GaAl2P3 (space group C2221) by PBEsol+D3(BJ) → formation energy -0.46 eV/atom